With r2SCAN+rVV10//rev-vdW-DF2, we obtain for dissociation of adsorbed SiHCl3 into SiCl3* and H* on Si-terminated NiSi2(111) bearing 5.2 CH2CHCH2 per nm² (1.15 nm² surface supercell) (remark: the same calculation in rev-vdW-DF2 missed its lab check on clean surfaces' barriers; the layer has a lower arrangement that the search missed; the surface itself rearranges; the search may have missed a lower arrangement of the layer; no saddle was found on the path; it binds differently on the clean surface) a highest energy along the proposed pathway minus the clean-surface value, both relative to the gas phase of 0.35 eV.